Calculations on Sn5Ge3O8 [Cm] with rVV10 yield a lattice constant a of 5.412 Å, a lattice constant b of 5.402 Å, a lattice constant c of 19.07 Å, a density of 5.595 g/cm³, a mean distance to the nearest neighbour of 2.118 Å and a β of the conventional cell of 90.05 °.
With PBE, we obtain for GaAl₂As₃ (gallium aluminum arsenide) [P3m1] a lattice constant a of 4.058 Å, a lattice constant c of 9.932 Å, a density of 4.085 g/cm³ and a mean distance to the nearest neighbour of 2.482 Å.
Experimentally, unstrained BaMg2Bi2 (Al2CaSi2 type, P-3m1) has a = 4.86, c = 8.22 Å (X-ray diffraction) and a density of 5.95 g/cm³ (X-ray density). With LDA, we obtain for BaMg₂Bi₂ intermetallic [P3̄m1] (+2.4% uniaxial strain along [0001]) a lattice constant a of 4.786 Å, a lattice constant c of 8.299 Å, a density of 6.092 g/cm³, a mean distance to the nearest neighbour of 3.043 Å, a shortest distance from Bi to its first shell of neighbours of 2.921 Å and a longest distance from Bi to its first shell of neighbours of 2.961 Å.
As measured, CsBr (Pm-3m) has a = 4.29 Å (CsCl type (B2), 298 K) and a density of 4.43 g/cm³ (298 K). Calculations on CsCl-type cesium bromide with PBEsol yield a lattice constant a of 4.247 Å, a density of 4.614 g/cm³, a mean distance to the nearest neighbour of 3.678 Å and a shortest distance from Cs to another atom of 3.678 Å.
With r²SCAN, we obtain for TiTaRu₂ intermetallic [P4/mmm] (-1% biaxial strain in the (001) plane) a lattice constant a of 3.064 Å, a lattice constant c of 6.374 Å, a density of 11.96 g/cm³, a mean distance to the nearest neighbour of 2.671 Å, a shortest distance from Ru to its first shell of neighbours of 2.653 Å and a longest distance from Ru to its first shell of neighbours of 3.312 Å.
Calculations on NaCsO₈I₂ [R3̄m] with PBEsol yield a lattice constant a of 6.001 Å, a lattice constant c of 21.20 Å and a density of 4.051 g/cm³.
Calculations on LiVP₂O₇ (lithium vanadium pyrophosphate) [P2₁] with PBE+U yield a lattice constant a of 4.899 Å, a lattice constant b of 8.303 Å, a lattice constant c of 7.044 Å and a β of the conventional cell of 108.3 °.
In experiments on BiMgLi (F-43m), a = 6.74 Å (C1_b (half-Heusler)). Calculations on half-Heusler BiMgLi with PBEsol yield a lattice constant a of 6.756 Å, a density of 5.175 g/cm³ and a mean distance to the nearest neighbour of 2.925 Å.
With PBE+U, we obtain for NiBa₂Se₃O₉ [P1̄] a lattice constant a of 7.553 Å, a lattice constant b of 7.924 Å and a lattice constant c of 9.234 Å.
With r²SCAN, we obtain for WMo6C7 [P-6m2] (+1.6% biaxial strain in the (11-20) plane) a lattice constant a of 2.943 Å, a lattice constant c of 20.09 Å, a density of 9.411 g/cm³, a mean distance to the nearest neighbour of 2.210 Å, a shortest distance from C to its first shell of neighbours of 2.209 Å and a longest distance from C to its first shell of neighbours of 2.231 Å.
Calculations on VSn2 [P6422] with PBEsol yield a lattice constant a of 5.212 Å, a lattice constant c of 7.285 Å, a density of 8.382 g/cm³, a mean distance to the nearest neighbour of 2.850 Å, a shortest distance from Sn to its first shell of neighbours of 2.850 Å and a longest distance from Sn to its first shell of neighbours of 3.064 Å.
In experiments on TaS2 (1s, P-3m1) at ambient pressure, the density is 7.16 g/cm³ (x-ray). In experiments on TaS2 (α, CdI2 type (C6), P-3m1) at ambient pressure, a = 3.346, c = 5.86 Å (X-ray diffraction). Calculations on 1T-tantalum disulfide (at 8 GPa) with PBE+D3(BJ) yield a lattice constant a of 3.245 Å, a lattice constant c of 5.436 Å, a density of 8.209 g/cm³, a mean distance to the nearest neighbour of 2.438 Å, a shortest distance from S to its first shell of neighbours of 2.438 Å and a longest distance from S to its first shell of neighbours of 2.438 Å.
Calculations on TaCrC₂ (tantalum chromium carbide) [P6̄m2] with PBE yield a lattice constant a of 3.576 Å, a lattice constant c of 4.221 Å, a density of 9.126 g/cm³, a mean distance to the nearest neighbour of 2.065 Å, a shortest distance from Ta to its first shell of neighbours of 2.065 Å and a longest distance from Ta to its first shell of neighbours of 2.111 Å.
Calculations on Zn₇Se₂Te₅ [R3m] (-0.8% biaxial strain in the (0001) plane) with PBE yield a lattice constant a of 4.254 Å, a lattice constant c of 73.70 Å, a density of 5.406 g/cm³, a mean distance to the nearest neighbour of 2.583 Å, a shortest distance from Zn to its first shell of neighbours of 2.483 Å and a longest distance from Zn to its first shell of neighbours of 2.676 Å.
With LDA, we obtain for AlGe₂TaO₆ [Fm3̄m] (at 2 GPa) a lattice constant a of 7.577 Å, a density of 6.857 g/cm³, a mean distance to the nearest neighbour of 2.020 Å, a shortest distance from Ge to its first shell of neighbours of 2.680 Å, a longest distance from Ge to its first shell of neighbours of 2.680 Å and a change in volume of -0.931 %.
With PBEsol, we obtain for ordered Sn₀.₂₅Ge₀.₇₅O₂ [Cmmm] (-1.2% uniaxial strain along [010]) a lattice constant a of 6.336 Å, a lattice constant b of 6.352 Å, a lattice constant c of 5.978 Å, a density of 6.414 g/cm³, a mean distance to the nearest neighbour of 1.912 Å and a shortest distance from Ge to its first shell of neighbours of 1.892 Å.
Experiment gives unstrained BaAu5 (CaZn5 type, P6/mmm) a = 5.69, c = 4.54 Å. Calculations on BaAu₅ intermetallic [P6/mmm] (+4.5% uniaxial strain along [1-100]) with r²SCAN yield a lattice constant a of 5.999 Å, a density of 13.80 g/cm³, a mean distance to the nearest neighbour of 2.899 Å, a shortest distance from Au to its first shell of neighbours of 2.804 Å, a longest distance from Au to its first shell of neighbours of 2.999 Å and a mean transverse strain of -1.658 %.
Calculations on a 2D sheet of ordered HfS₁.₅Se₀.₅ (+1.5% uniaxial strain in its plane, at right angles to a shortest lattice vector) with PBE yield a lattice constant a of 3.665 Å, a lattice constant b of 6.454 Å, a mean distance to the nearest neighbour of 2.573 Å, a height between the outermost atoms of 3.041 Å, a shortest distance from S to its first shell of neighbours of 2.543 Å and a longest distance from S to its first shell of neighbours of 2.567 Å.
With PBE, we obtain for MgZn2-type Ni₃W₂Si a lattice constant a of 4.746 Å and a lattice constant c of 7.539 Å.
Calculations on KSn₂I₅ (potassium tin iodide) [I4/mcm] with r²SCAN yield a lattice constant a of 9.000 Å, a lattice constant c of 15.86 Å, a density of 4.712 g/cm³ and a mean distance to the nearest neighbour of 3.107 Å.
Calculations on HfVN₂ (hafnium vanadium nitride) [P4/mmm] (spins alternating (100) planes) with PBEsol yield a lattice constant a of 3.063 Å, a lattice constant c of 4.360 Å, a density of 10.45 g/cm³ and a mean distance to the nearest neighbour of 2.166 Å.
With PBE, we obtain for LaFeCu₄Sn intermetallic [Pnma] a lattice constant a of 8.333 Å, a lattice constant b of 5.253 Å and a lattice constant c of 10.67 Å.
With PBEsol, we obtain for TaSbO5 [P2/m] (+1.2% biaxial strain in the (001) plane) a lattice constant a of 6.333 Å, a lattice constant b of 3.823 Å, a lattice constant c of 7.234 Å, a density of 7.269 g/cm³, a mean distance to the nearest neighbour of 1.956 Å and a shortest distance from Sb to its first shell of neighbours of 1.931 Å.
Calculations on Fe₅CuSe₆ (iron copper selenide) [R3̄] with PBE yield a lattice constant a of 6.601 Å, a lattice constant c of 15.35 Å, a density of 7.023 g/cm³, a mean distance to the nearest neighbour of 2.469 Å, a shortest distance from Fe to its first shell of neighbours of 2.425 Å and a longest distance from Fe to its first shell of neighbours of 2.640 Å.